Calculated properties

When beta-silicon nitride (P6_3/m) (started as P63) is calculated with DFT-HSE06 (remark: doubtful: it includes the strain energy of another functional's geometry), the total energy with respect to the P63/m structure is -0.01 meV per atom.